Sr3BO3As in P63/mmc | r2SCAN meta-GGA | mean on site force constant (Sr): 96 N/m | mean on site force constant (B): 613 N/m | mean on site force constant (As): 66 N/m | mean on site force constant (O): 291 N/m